Calculated properties

With HSE06+rVV10 on r²SCAN+rVV10 geometries, we obtain for one Ga atom on suspended single-layer 1T-ZrS₂ with a closest-spaced pair of V_S, one per face (where it lands, in a periodic sheet of 46 atoms) (remark: the spin state depends on the k-mesh) a highest filled level relative to the vacuum (on the atom's side) of -5.16 eV and a lowest empty level relative to the vacuum (on the atom's side) of -4.85 eV.

Calculations on one Sr atom on suspended single-layer 1T-ZrS₂ with a closest-spaced pair of V_S, one per face (where it lands, in a periodic sheet of 46 atoms) with r²SCAN+rVV10 (remark: the spin state depends on the k-mesh) yield a highest filled level relative to the vacuum (on the atom's side) of -4.14 eV and a lowest empty level relative to the vacuum (on the atom's side) of -3.93 eV.

With r²SCAN+rVV10, we obtain for one In atom on free-standing pristine monolayer h-BN, at 6% biaxial tension (where it lands, in a periodic sheet of 72 atoms) a highest filled level relative to the vacuum (on the atom's side) of -3.05 eV and a lowest empty level relative to the vacuum (on the atom's side) of -2.39 eV.

Calculations on one Zr atom on substrate-free monolayer 1H-MoTe₂ with one vacant Mo site (where it lands, in a periodic sheet of 62 atoms) with HSE06+rVV10 on r²SCAN+rVV10 geometries yield a highest filled level relative to the vacuum (on the atom's side) of -4.50 eV and a lowest empty level relative to the vacuum (on the atom's side) of -3.84 eV.